* K2RbAs in Fm-3m, temperature: 600, doping: 21: a constant relaxation time in r2SCAN thermopower at 600 K for hole doping of 10²¹ cm⁻³ within the constant scattering time approximation 245 μV K⁻¹